Simulation summary

## CsNbO(SO$_{4}$)$_{2}$ [Pnma]
r2SCAN results
VB1–VB2 splitting: 0.00 eV